DFT results

SiH4 on the 0.25 ML hcp-O (2×2) precovered Ru(0001) surface, coverage 0.99 per nm², reacted: split into SiH2 (on Ru) and 2 × H (on Ru), 2 Si-H bonds opened by rev-vdW-DF2 => shortest adsorbate–surface Si–Ru distance 2.34 Å
SiH2 adsorbed on bare RuAl(110), coverage 1.00 per nm², intact by r2SCAN+rVV10 (remark: at best metastable, as a reacted form is lower in r2SCAN+rVV10) => shortest adsorbate–surface Si–Ru distance 2.39 Å, largest change in Si-H bond length on adsorption -0.022 Å
SiH2F2 adsorbed at the Ru/Si-terminated (110) face of CsCl-type RuSi by rev-vdW-DF2 (remark: some starts fell apart, so it may be short-lived) => shortest Si-Ru distance (adsorbate Si, surface Ru) 2.39 Å, shortest H-Ru distance (adsorbate H, surface Ru) 1.68 Å, F–Si bond length in the adsorbate 1.61 Å, Si–H bond length in the adsorbate 1.81 Å